With r2SCAN meta-GGA, we obtain for Ca3HgF8 in Pm-3m a theoretical energy band gap of 3.85 eV. Calculations on YHBr$_{2}$ in P6$_{3}$/mmc, hexagonal with r2SCAN+rVV10 yield an average volume per atom of 22.1 Å^3/atom. With r2SCAN meta-GGA, we obtain for tetragonal SrTiO$_{3}$ (uniaxial [100] strain of +1%) a lattice parameter c of 7.805 Å, a theoretical density of 5.086 g cm⁻³, an avg. NN distance r$_{NN}$ of 2.103 Å, a shortest bond length from Sr to its first coordination sphere of 2.693 Å, a longest Sr bond length in the first coordination shell of 2.839 Å and a mean transverse strain ε$_{trans}$ of -0.225 %. Measurements on unstrained SrTiO3 (isometric, Pm-3m) find a density of 5.13 g/cm³ (single crystal). Measurements on unstrained SrTiO3 (tetragonal, I4/mcm) find a = 5.51, c = 7.798 Å (below 105 K). Calculations on Mg$_{2}$ZnO$_{3}$ in Immm, orthorhombic with r2SCAN meta-GGA yield an average volume per atom of 9.4 Å^3/atom. Calculations on CsRbSn$_{2}$O$_{3}$ in C2, monoclinic (same cell size and shape as CsKSn$_{2}$O$_{3}$) with r2SCANh yield a theoretical lowest direct band-gap energy E$_{dir}$ of 2.205 eV. With PET-MAD-S 1.6 (machine-learned potential), we obtain for Na$_{2}$NiZnO$_{4}$ in P2/m, monoclinic a Voigt–Reuss–Hill shear modulus of 68.66 GPa, a Young's modulus E in the Hill approximation of 174.2 GPa, a Hill-averaged Poisson ratio of 0.269, a polycrystalline longitudinal sound velocity of 6.684 km s⁻¹, a transverse wave speed c$_{T}$ in a polycrystalline solid of 3.760 km s⁻¹ and a Debye temperature from elastic constants of 578.1 K. With GGA-PBEsol, we obtain for LaHg$_{3}$Al in I4mm, tetragonal (remark: without LO-TO splitting) a top zone-centre optical mode of 308 cm-1. With GGA-PBEsol, we obtain for LiHSe in R3m, rhombohedral an E$_{f}$ of -0.58 eV/atom.